First-principles data

Q: What does DFT-HSE06 give for the neutral selenium vacancy (site 1 of 2) in ordered InTe0.375Se0.25S0.375 in Cm (48 atoms per supercell, pure elements as reference) (remark: doubtful: it includes the strain energy of another functional's geometry)?
A: The defect formation energy is 0.68 eV.